crystal	symmetry	functional	result
monoclinic AlNi2LiO6	C2/m	r²SCAN+rVV10	total magnetic moment per atom 0.00 Bohr magnetons per atom
trigonal PtCs2C2	P-3m1	DFT-PBE	enthalpy of formation -0.08 eV per atom
VOF	Pmn21	PBE+U	mean atomic volume 11.4 Å³/atom
orthorhombic Fe2Bi2Sr3O9	Imm2	DFT-r2SCAN	calculated density 6.45 g/cm^3; energy relative to competing phases 49 meV/atom; cohesive energy per atom 4.91 eV per atom; density of states at the Fermi level 0.20 per eV per atom